Computed values

At the HSE06 level, Ag substituting for Au (next to 4 Al and 9 Au) in Au7Al5 in C2/m (1 in 21) shows a substitutional energy of 0.16 eV.
At the HSE06 level, the (100) surface of MgZn5O6 in C2/m (12.8 Å film) shows a calculated bandgap energy of 2.68 eV.
According to HSE06, the (110) surface of In2SnS in I-42d (8.8 Å film) has a calculated bandgap energy of 1.19 eV.
At the r2SCAN+D4 level, the (100) surface of AgZn4 in C2/m (11.8 Å film) shows a density of electronic states g(E) within roughly 0.2 eV on either side of the Fermi level of 0.251 states/eV per atom.
At the HSE06 level, a Pb-for-In substitution in Zr5In in P-62m (substituted fraction x = 1/6) shows a density of electronic states g(E) within roughly 0.4 eV on either side of the Fermi level of 0.663 states/eV per atom.
According to HSE06, neutral antisite Ag on the Rb sublattice in RbAg3Se2 in C2/m (36-atom simulation cell, with respect to the elemental phases) (remark: doubtful: it includes the strain energy of another functional's geometry) has a formation energy E_f of 2.72 eV.
According to r2SCAN+rVV10, Y3CuGa2Al3 in P-62m has a ΔE_f of -0.69 eV per atom.
At the r2SCAN level, Nb substituting for Si in Cu2HgSiS4 in Pmn21 (1 in 4) shows a calculated widest gap in the density of states around E_F of 0.458 eV and a calculated electronic gap between occupied and empty levels of 0.179 eV.
At the r2SCAN level, neutral antisite In on the Sb sublattice (site 3 of 4) in ordered In0.4Ga0.6As0.2Sb0.8 in Imm2 (calculated in a cell of 30 atoms) shows an avg. 1NN radial relaxation around the defect (+ outward, − inward) of -0.023 Å and a maximum atomic displacement in the host lattice of 0.155 Å.
At the PBEsol level, a (100)-oriented surface of ordered Mg0.5Zn0.5O in Pna21 (slab thickness = 8.5 Å) shows an ionisation energy of 5.63 eV.
According to LDA, a (11-20)-oriented surface of ScCuOS in R-3m (slab thickness = 3.6 Å) has a calculated E_g (direct) of 1.157 eV.
According to r2SCAN, a Ni-for-Ge substitution in WGe2 in I4/mmm (Ni doping level: 25%) has an a of 3.255 Å, a unit-cell edge length c of 8.219 Å, an average nearest-neighbor distance at the 10-coordinate dopant site of 2.684 Å and a volumetric strain based on volume per atom of -3.628 %.